| compound | symmetry | functional | E$_{f}$ [eV per atom] |
|---|---|---|---|
| Al$_{2}$Nb$_{5}$W | P$\bar{4}$m2, #115 | r²SCAN | -0.20 |